First-principles data

harmonic transition-state theory on optB88-vdW//rev-vdW-DF2 predicts that scission of surface-bound RhCl(PF3)2 into surface-bound RhCl(PF3) and PF3 on Rh(111) predosed with B to 23.5 atoms/nm² (1.57 nm² of surface per periodic cell) (remark: the same calculation in rev-vdW-DF2 missed its lab check on clean surfaces' barriers; the layer has a lower arrangement that the search missed; the barrier may be far too high, as the path may not begin at the reactant's lowest pose; the surface itself rearranges; the search may have missed a lower arrangement of the layer; may be too fast, as any rise to the separated fragments isn't counted) has a log10 of the probability of reaction per surface impingement from the gas at 300 °C of 0.0. harmonic transition-state theory on RPBE//rev-vdW-DF2 predicts that the reaction HCOOH* → COOH* + H* on Ru(0001) precovered with 0.6 p-cymene per nm² (1.59 nm² cell, cymene: p-cymene) (remark: any barrier to entering the layer is left out) has a decadic logarithm of the reactive sticking coefficient at 300 °C in the absence of blocking by the layer of -7.1.